Formula	Symmetry	Functional	Result	observed
orthorhombic BaBr2	Pnma	r2SCAN+rVV10	density 4.90 g/cm³; cohesive energy 4.29 eV/atom	density 4.79 g/cm³, cohesive energy 275.8 kcal/mol
MgCr3HfN5	Cm	r²SCAN	density 7.31 g/cm³; energy above competing phases 19 meV/atom; cohesive energy 5.42 eV/atom	-
Mn4Co15Ga4Al14	R-3m	r²SCAN	density 6.65 g/cm³; energy above competing phases 91 meV/atom; cohesive energy 4.30 eV/atom; states at Fermi level 0.40 per eV per atom	-
Sr2FeCrO6	Fm-3m	r²SCAN	density 5.56 g/cm³; energy above competing phases 67 meV/atom; cohesive energy 5.33 eV/atom; states at Fermi level 0.51 per eV per atom	-
LiAgIn2Te4	Pc	r²SCAN	density 5.25 g/cm³; energy above competing phases 4 meV/atom; cohesive energy 2.87 eV/atom	-
VBr2	P312	r2SCAN+U	density 4.52 g/cm³; energy above competing phases 72 meV/atom	VBr2 (hexagonal, P-3m1): density 4.58 g/cm³
TlPdSb2O8	Immm	r²SCAN	density 7.53 g/cm³; energy above competing phases 45 meV/atom; cohesive energy 3.94 eV/atom	-
Fe5N	I4/m	r²SCAN	density 7.44 g/cm³; energy above competing phases 82 meV/atom; cohesive energy 4.68 eV/atom; states at Fermi level 0.59 per eV per atom	-
Rb2Fe(SO4)F2	P2_1/m	r2SCAN+U	density 3.62 g/cm³; energy above competing phases 12 meV/atom	-
NaGdPt6B2	P6/mmm	r²SCAN	density 14.96 g/cm³; energy above competing phases 31 meV/atom; cohesive energy 5.87 eV/atom; states at Fermi level 0.19 per eV per atom	-
Li3MgNbO5	Cm	r2SCAN+U	density 3.90 g/cm³	-
V3S4	C2/m	r²SCAN	density 4.01 g/cm³; energy above competing phases -38 meV/atom; cohesive energy 4.99 eV/atom; states at Fermi level 0.07 per eV per atom	-
LaBi	Fm-3m	r²SCAN	density 7.82 g/cm³; energy above competing phases -270 meV/atom; cohesive energy 4.42 eV/atom; states at Fermi level 0.07 per eV per atom	-
Ca2OsVO6	P2_1/c	r2SCAN+U	density 6.15 g/cm³; energy above competing phases 41 meV/atom	-
NiCoF6	P-1	r2SCAN+U	density 4.25 g/cm³; energy above competing phases 5 meV/atom	-
TiTaTc	I4mm	r²SCAN	density 11.29 g/cm³; energy above competing phases 11 meV/atom; cohesive energy 6.72 eV/atom; states at Fermi level 0.76 per eV per atom	-